Computed values

According to r2SCAN+rVV10, the perovskite modification of SrHfO3 ((001) film at +3% biaxial strain, space group Pnma, pseudocubic axes a ≤ b) (remark: this method missed its lab check; r2SCAN+rVV10 missed a lab check of how strain shifts anatase's soft mode) has a wavenumber of the soft transverse optical phonon polarised along a of 88 cm^-1, a soft-mode frequency (E ∥ b) of 88 cm^-1, a soft phonon frequency for polarization along c of 115 cm^-1, a ratio of the soft-mode dielectric strength to the ionic permittivity along a of 0.41, a b-axis soft-mode contribution normalized to the b-axis ionic dielectric constant of 0.41 and a ratio of the soft-mode dielectric strength to the ionic permittivity along c of 0.37.

According to transition-state theory on rev-vdW-DF2//r2SCAN+rVV10, the reaction PH2* → PH* + H* (decomposition of an adsorbed fragment; the group's H moves to a surface As atom that is three or more bonds from its site, and its P atom bonds to a surface Ga atom that is two bonds from its site) at two bonded surface atoms (Ga-PH2 and As-H) on GaAs (110) surface, otherwise clean (1.35 nm² cell) (remark: r2SCAN+rVV10 missed its lab check on barriers) has a base-10 logarithm of the barrier-crossing rate constant in s⁻¹ at 400 °C of 0.0, a base-10 logarithm of the barrier-crossing rate constant in s⁻¹ at 550 °C of 2.2 and a base-10 logarithm of the barrier-crossing rate constant in s⁻¹ at 700 °C of 3.7.

According to DD-RSH-CAM, interstitial Cr in In3AlAs4 (P-43m) (an ordered alloy) (remark: a lower state may be missing; a charge may not be stable; this method missed its lab check on levels) has an emission FWHM at 300 K for electron capture in charge state +2 of 0.22 eV.

According to r2SCAN, a Ga atom (bonded to 4 O; 2.45 Å from the defect) at interstitial H (charge -1; as a hydroxyl; nearest metals Zn at 2.3 Å, Zn at 2.4 Å, Ga at 2.4 Å, Zn at 2.7 Å and Zn at 2.9 Å) in a-InGaZnO (In:Ga:Zn = 1:3:6) (remark: such values missed their lab check; a learned potential made the glass; metals trap two of the electrons, and in HSE06 such forms are almost never as stable as charge +1; the sign means little, as η is near 1) has a ⁷¹Ga quadrupolar coupling constant C_Q of -12.7 MHz and an EFG asymmetry parameter η of 0.93.

According to r2SCAN + T-matrix and Boltzmann transport, Er on the Sn site in rutile stannic oxide (-1 charge state, 1 × 10²⁰ defects per cm³, excluding phonon scattering by free carriers) (remark: this method missed its lab check on dopants that give free carriers) has an average defect scattering rate of 1.5 THz phonons from mass contrast alone of 0.17 ns⁻¹, an average defect scattering rate of 2 THz phonons from mass contrast alone of 0.71 ns⁻¹, an average defect scattering rate of 3 THz phonons from mass contrast alone of 10 ns⁻¹, an average defect scattering rate of 4 THz phonons from mass contrast alone of 13 ns⁻¹, an average defect scattering rate of 6 THz phonons from mass contrast alone of 10 ns⁻¹ and an average defect scattering rate of 8 THz phonons from mass contrast alone of 8.0 ns⁻¹.

According to harmonic transition-state theory on r2SCAN+rVV10//rev-vdW-DF2, the reaction CH3C(CH)NC(CH3)(O)O* → CH3C(CH)NC(CH3)O* + O* on Cu(111) (remark: the same calculation in rev-vdW-DF2 missed its lab check on barriers) has a log10 of the forward rate coefficient in s⁻¹ at 200 °C of 10.8, a log10 of the forward rate coefficient in s⁻¹ at 300 °C of 11.2, a log10 of the forward rate coefficient in s⁻¹ at 400 °C of 11.5 and a lg(k_rev/s⁻¹) at 300 °C, site-normalised, unit coverages of 4.4.

At the HSE06 on HSE06+D3(BJ) geometries level, an Al atom (bonded to 6 O at 1.83 to 1.97 Å; 5.9 Å into the amorphous Al2O3 from the interface) in a stack of amorphous Al2O3 on monolayer MoS2 (remark: one small model of the interface) shows a ground-state Al partial charge from intrinsic atomic orbitals of 1.26 e.

According to optB88-vdW//rev-vdW-DF2, HfNBr_ad → HfN_ad + Br_ad on the (100) facet of HfN terminated by both Hf and N (remark: this method puts whole depositions too far uphill; the program warned about an electronic state) has a ΔE of reaction with adsorbates at infinite separation of 0.34 eV.